Computed values

Crystal, Symmetry, Case, Functional, Remark, Result
HfSn2S3Se3, -, sheet, HSEsol, -, calculated band-gap energy 1.18 eV
RuIrCo, P3m1, under an applied pressure of 3 GPa, PBEsol, -, magnetic moment per atom 0.00 Bohr magnetons per atom
CuAl, Pm-3m, -, PBE, -, density of states within about 0.2 eV of the Fermi energy 0.343 states/eV per atom; average band velocity magnitude at EF 8.944 10⁵ m/s
NaLiS2, P-6m2, -, TPSS, doubtful: it includes the strain energy of another functional's geometry, total energy with respect to the P63/mmc-ordered phase 36.55 meV/atom